Computed values

[DFT-r2SCAN] LiSn (P2/m, No. 10): C_abs/V of a small sphere in water (400–700 nm) = 13 μm²/μm³, C_abs/V of a small sphere in water (700–1350 nm) = 3.4 μm²/μm³
[r2SCAN+U] Rb2PuF6 (P-3m1, No. 164): main component V_zz of the EFG tensor at Rb = -3.68 ×10²¹ V/m², EFG asymmetry parameter η at the Rb site = 0.04, Rb quadrupolar coupling constant C_Q (absolute value) = 11.9 MHz, highest ν_NQR(Rb) = 5.95 MHz, main component V_zz of the EFG tensor at F = 3.60 ×10²¹ V/m², EFG asymmetry parameter η at the F site = 0.18
[r2SCAN shifted to the HSE06 gap + spin-orbit coupling] Rb3AcU2O9 (P-3m1, No. 164): direct absorption edge (α = 1 μm⁻¹) = 3.82 eV, calculated offset of the absorption onset above the band gap = 0.73 eV, direct absorption edge (α = 10 μm⁻¹) = 4.57 eV, direct optical absorption coefficient α at λ = 589 nm = 0.00 per μm, ideal solar cell efficiency for a 0.5 μm thick absorber with direct absorption only = 0.8 %
[DFT-r2SCAN] NiAuZn4 (C2/m, No. 12): D(E_F) with spin-orbit interaction = 0.33 per eV per atom
[DFT-r2SCAN] RhPd2Al3 (P4/mmm, No. 123): worst-axis resistivity scaling figure of merit ρ_0 × λ = 13.5 ×10⁻¹⁶ Ω m²
[r2SCAN shifted to the HSE06 gap] Ca2NF (R3m, No. 160): refractive index n (λ → ∞) = 2.02, high-frequency dielectric constant = 4.09, refractive index n (λ = 589 nm) = 2.13, birefringence in the long-wavelength limit = 0.054, 589 nm birefringence = 0.086, Abbe number = 11
[r2SCAN+rVV10] Cs4CeSm3S8 (R-3m, No. 166): separation of the two highest valence bands in the VBM spin channel = 1.97 eV, splitting between the highest spin-up and highest spin-down valence states = 1.95 eV
[DFT-r2SCAN] LaNi6Cu6 (Immm, No. 71): n(Cu 3d) per atom summed over filled states = 9.7, occupied Cu 3d band center relative to the Fermi level = -2.99 eV